First-principles data

HfCl4 adsorbed on a full inhibitor layer of (dimethylamino)dimethyl(octyl)silane (bound by SiMe2(nOct)(NMe2) → SiC11H26N* + CH3*; 1.3 per nm²) on bare (110) face of tungsten (1.48 nm² periodic slab model) was studied in r²SCAN+rVV10 (remark: it binds more strongly between the inhibitors), where its d_min(Hf_molecule–H_inhibitor) equals 2.55 Å, its height of the precursor Hf atom above the topmost heavy atom of the undisturbed layer equals -0.5 Å and its q_Bader of the adsorbed molecule equals -0.03 e.